First-principles data

| Compound | Symmetry | Case | Theory | Remark | Result |
|---|---|---|---|---|---|
| m-ZrO2 | - | gallium-tantalum pair (Ga_Zr–Ta_Zr), charge +1, spin 1/2, about C1 symmetry, nucleus: O with 1 Ga at 2.15 Å and 2 Zr at 2.27 to 2.30 Å, with the most spin | HSE06 | a lower, rearranged state exists | ¹⁷O isotropic hyperfine coupling constant -48.8 MHz; axial component of the ¹⁷O hyperfine tensor, (A∥ − A_iso)/2 -129 MHz; electric quadrupole interaction constant eQV_zz/h of O-17 -14.5 MHz; EFG asymmetry parameter η 0.26; spin density integrated over the atom's Voronoi cell 0.892 electrons; s-orbital spin population in the atom's PAW sphere 0.013 electrons |
| clean InP(110) surface after uptake of 0.7 O atoms/nm² | - | reaction H2O(g) → O(surface) + H2(g), 1.47 nm² slab cell | HSE06//r2SCAN+rVV10 | r2SCAN+rVV10 missed its lab check on metals; this coverage is unstable against its neighbours, or a lower structure was missed | integral reaction energy at this coverage, averaged from zero coverage 1.08 eV |
| zinc-blende BP | F-43m | substitutional manganese on the boron site | r2SCAN with HSE06 band edges | less sure for a partly filled d or f shell; a charge may not be stable; this method missed its lab check | (-/0) thermodynamic transition level above the valence band edge 1.89 eV; (-/0) thermodynamic transition level below the conduction band edge 0.08 eV |
| a-In-Ga-O (cation ratio In:Ga = 1:2) | - | O atom (bonded to 1 In and 2 Ga; 3.68 Å from the defect) at interstitial H (charge -1; as a hydroxyl; nearest metals Ga at 2.3 Å, Ga at 2.5 Å, In at 2.5 Å, Ga at 2.9 Å and In at 3.0 Å) | r2SCAN | such values missed their lab check; a learned potential made the glass; metals trap two of the electrons, and in HSE06 such forms are almost never as stable as charge +1; includes a lasting rearrangement of the glass | ¹⁷O C_Q 4.56 MHz; EFG asymmetry parameter η 0.61 |